Computed values

PET-OMat-S (machine-learned potential) predicts that the neutral Cu_i defect in CuAu-type CuInSe2 (32-atom supercell, elemental reference states) has a formation energy of 1.3 eV.

DFT-LDA predicts that the (001) face of Zr3CN2 (Immm) (t_film = 9.9 Å) has a DOS near EF (about ±0.2 eV) of 0.411 states/eV per atom.

DFT (r2SCAN) gives the zirconium molybdenum tungsten nitride Zr2MoW3N6 (Cm) a formation energy from the elements of -0.8 eV per atom.

PBE+D3(BJ) predicts that an ultrathin sheet of HfSn2SSe5 (Cm) (layer count 1) has a mean nearest-neighbor separation of 2.663 Å, a vertical height h between the lowest and highest atoms of 3.239 Å, an a of 3.765 Å and a b of 19.67 Å.

DFT (r2SCAN) gives the neutral Cu_i defect in GeSi2O6 (C2) (36-atom supercell, elemental reference states) a formation energy of 3.4 eV.

DFT (PBE) gives the magnesium mercury zinc telluride Mg2HgZn2Te5 (R3m) an electron effective mass m* of 0.07 m_0.

GFN1-xTB (tight binding) predicts that In4AsP3 (P-43m) has a vt (polycrystal) of 2.123 km s⁻¹ and an elastic-constant Debye temperature TD of 237.0 K.

DFT (r2SCAN) predicts that the (11-20) surface of MgZn3O4 (R3m) (8.1 Å film) has a surface formation energy of 1.2 J/m^2.

DFT (PBE) gives an ultrathin sheet of CrSiTe3 an a of 6.834 Å, a mean nearest-neighbor separation of 2.544 Å, a vertical height h between the lowest and highest atoms of 3.462 Å and a mean nearest-neighbour (NN) distance of tellurium for a coordination number of 3 of 2.708 Å.

DFT (PBE) predicts that the (110) surface of chalcopyrite AgGaS2 (I-42d) (4.0 Å film) has an electron affinity (EA) of 3.8 eV.

DFT (PBE) gives the (11-20) surface of Pb5S3SeTe (R3m) (6.4 Å film) a valence band maximum below the vacuum level of 4.5 eV.

DFT-LDA gives the (100) face of nickel gallium arsenide Ni2GaAs (Pmn21) (t_film = 6.9 Å) a WF of 4.8 eV.

DFT (PBEsol) predicts that the (11-20) face of In2PSb (R3m) (t_film = 4.4 Å) has a valence band maximum below the vacuum level of 5.1 eV.

PBE+D3(BJ) predicts that InGaSe2 (P63mc) has a formation energy from the elements of -0.5 eV per atom.

DFT (r2SCAN) predicts that intermetallic TiTaAl4 (Amm2) has a computed energy gap of 0.0 eV.

DFT (PBEsol) predicts that Cd2STe (P-4m2) has a G_VRH of 15.04 GPa, a polycrystalline Young's modulus (Hill) of 41.01 GPa, a C11 of 76.93 GPa, a C12 of 30.61 GPa, a C13 of 43.72 GPa and a C33 of 60.61 GPa.

SCAN gives the indium gallium arsenide InGa4As5 (I-4) (remark: doubtful: it includes the strain energy of another functional's geometry) a formation energy from the elements of -0.4 eV per atom.

hybrid DFT (HSE06) predicts that the neutral V_Nb defect (5-fold site) in a sheet of niobium oxide Nb2O5 (supercell size: 28 atoms) (remark: doubtful) has a valence band maximum below the vacuum level of 9.7 eV.

DFT (PBE) gives the (11-20) face of cadmium mercury telluride CdHgTe2 (R3m) (t_film = 9.4 Å) an electron affinity (EA) of 4.2 eV.

PBE+D3(BJ) predicts that In2TeSe (Cm) has an a of 17.33 Å, a b of 4.184 Å, a lattice constant c of 7.238 Å, a density of 5.588 g/cm3, a mean nearest-neighbor separation of 2.715 Å and a conventional unit-cell parameter β of 98.82 °.

PBE+D3(BJ) gives GaAlSb2 (P3m1) (remark: doubtful: it includes the strain energy of another functional's geometry) a formation energy from the elements of -0.1 eV per atom.

DFT (PBE) predicts that the (010) face of monoclinic ZrO2 (t_film = 13.1 Å) has a surface formation energy of 2.2 J/m^2. Experimentally, ZrO2 (monoclinic, P21/c) has a mean surface energy of 3.4 J/m² (surface enthalpy, anhydrous surface, averaged over facets, calorimetry on nanoparticles).

DFT (PBEsol) gives NaInSe2 (R-3m) an a of 3.967 Å, a lattice constant c of 20.88 Å, a density of 5.179 g/cm3, a mean nearest-neighbor separation of 2.819 Å and a minimum distance between any two atoms of 2.758 Å. When NaInSe2 (R-3m) is measured, a = 3.972, c = 20.89 Å (CsCl2I type).

DFT (PBEsol) predicts that the (11-20) face of magnesium zinc sulfide Mg3ZnS4 (R-3m) (t_film = 9.1 Å) has a computed smallest valence-to-conduction band gap at the same k-point of 1.266 eV.

AM05 predicts that the neutral Ge_Rh defect in lanthanum rhodium germanide LaRhGe3 (Fmm2) ((110) biaxial strain ε = +1.2% (indexed on the ordered crystal's axes), 25 atoms per cell) has a DOS near EF (about ±0.4 eV) of 0.349 states/eV per atom.

DFT (PBEsol) predicts that LaCuAl3 (I4mm) (remark: doubtful: it includes the strain energy of another functional's geometry) has a formation energy from the elements of -0.5 eV per atom.

PET-OMat-S+D3(BJ) (machine-learned potential) predicts that the Cu_Zn defect (site 2 of 2) in magnesium zinc oxide MgZn4O5 (I4/mmm) (1 out of 20) has a substitution energy of 2.2 eV.

DFT (PBE) gives WSiC2 (R3m) an average volume per atom of 12 Å³/atom.

DFT-LDA predicts that the (010) face of intermetallic NbW (Cmmm) (t_film = 9.0 Å) has a mean nearest-neighbor separation of 2.701 Å, an extent of the slab's atomic coordinates along the surface normal of 6.792 Å and a minimum distance between any two atoms of 2.641 Å.

HSE06@PBE predicts that an ultrathin sheet of BiSb3Se4Te2 (Pm) (layer count 1) has a computed energy gap of 1.4 eV.

DFT (PBE) predicts that Ta2NbGe6 (C222) has a density of 10.02 g/cm3, a mean nearest-neighbor separation of 2.683 Å, an a of 5.002 Å, a b of 8.667 Å, a lattice constant c of 6.808 Å and a mean nearest-neighbour (NN) distance of tantalum for a coordination number of 10 of 2.812 Å.

PBE0@PBE gives the (010) face of Si2P2O (Cmc21) (t_film = 12.7 Å) an electron affinity (EA) of 3.5 eV.